{"formula": "Y6AuS5", "sg": "C2/m", "xc": "r²SCAN", "C11 [GPa]": 151, "C12 [GPa]": 46.2, "C13 [GPa]": 63.3, "C22 [GPa]": 151, "C23 [GPa]": 63.5, "C33 [GPa]": 133}
{"formula": "SnSb2Te4", "sg": "R-3m", "xc": "r²SCAN+rVV10", "C11 [GPa]": 78.5, "C12 [GPa]": 18.4, "C13 [GPa]": 20.6, "C33 [GPa]": 37.3, "C44 [GPa]": 27.4, "C14 [GPa]": 13.7}
{"formula": "La5AsTe4", "sg": "I4/mmm", "xc": "r²SCAN+rVV10", "C11 [GPa]": 101, "C12 [GPa]": 66.1, "C13 [GPa]": 22.8, "C33 [GPa]": 135, "C44 [GPa]": 15.4, "C66 [GPa]": 73.2}
{"formula": "Mg6Ga2N", "sg": "Fm-3m", "xc": "r²SCAN", "C11 [GPa]": 79.1, "C12 [GPa]": 50.4, "C44 [GPa]": 48.3}
{"formula": "MgRuRhSn", "sg": "F-43m, #216", "xc": "r²SCAN", "C11 [GPa]": 286, "C12 [GPa]": 115, "C44 [GPa]": 108}
{"formula": "ordered Hf₀.₂Zr₀.₈Ru", "sg": "P4/mmm, #123", "xc": "r²SCAN", "C11 [GPa]": 371, "C12 [GPa]": 109, "C13 [GPa]": 108, "C33 [GPa]": 370, "C44 [GPa]": 72.6, "C66 [GPa]": 72.8}
{"formula": "Li4NiRuO6", "sg": "C2", "xc": "r²SCAN+U", "C11 [GPa]": 238, "C12 [GPa]": 67.7, "C13 [GPa]": 44.6, "C22 [GPa]": 259, "C23 [GPa]": 48.6, "C33 [GPa]": 206}
{"formula": "CrFe3Ir12", "sg": "P4/mmm", "xc": "r²SCAN", "C11 [GPa]": 463, "C12 [GPa]": 226, "C13 [GPa]": 228, "C33 [GPa]": 466, "C44 [GPa]": 222, "C66 [GPa]": 230}
{"formula": "BaSbO(BO3)", "sg": "Pnma", "xc": "r²SCAN", "C44 [GPa]": 11.2, "C55 [GPa]": 30.3, "C66 [GPa]": 20.3}
{"formula": "C₁₀H₂₄GaN₃", "sg": "P-1, #2", "xc": "r²SCAN+rVV10", "C11 [GPa]": 18.6, "C12 [GPa]": 6.5, "C13 [GPa]": 6.4, "C22 [GPa]": 24.6, "C23 [GPa]": 8.8, "C33 [GPa]": 15.9}
{"formula": "C₁₂H₁₀Ho₂O₁₆", "sg": "P-1, #2", "xc": "r²SCAN+rVV10", "C11 [GPa]": 58.3, "C12 [GPa]": 46.2, "C13 [GPa]": 35.3, "C22 [GPa]": 104, "C23 [GPa]": 60.8, "C33 [GPa]": 122}
{"formula": "V6RuGe", "sg": "Pm-3", "xc": "r²SCAN", "C11 [GPa]": 371, "C12 [GPa]": 140, "C44 [GPa]": 82.5}
{"formula": "Bi₂ScGaO₆", "sg": "P2₁/c, #14", "xc": "r²SCAN", "C44 [GPa]": 96.1, "C55 [GPa]": 86.0, "C66 [GPa]": 66.2, "C15 [GPa]": -5.1, "C25 [GPa]": -3.9, "C35 [GPa]": 10.8}
{"formula": "Ba₂ZnF₆", "sg": "P2₁/c, #14", "xc": "r²SCAN", "C46 [GPa]": 2.8}
{"formula": "barium iridate", "sg": "P6₃mc, #186", "xc": "r²SCAN", "C11 [GPa]": 109, "C12 [GPa]": 64.8, "C13 [GPa]": 16.2, "C33 [GPa]": 209, "C44 [GPa]": 0.7}
{"formula": "Ba₃Zn₂Sb₄", "sg": "C2/m, #12", "xc": "r²SCAN+rVV10", "C11 [GPa]": 67.9, "C12 [GPa]": 23.8, "C13 [GPa]": 17.2, "C22 [GPa]": 59.9, "C23 [GPa]": 33.6, "C33 [GPa]": 66.2}